First-principles data

Q: What does DFT (r2SCAN) give for ScZnCu3S4 [R3m]?
A: The formation energy is -0.90 eV per atom.

Q: What does DFT (r2SCAN) give for ZnScPO [R-3m]?
A: The formation energy is -1.91 eV per atom.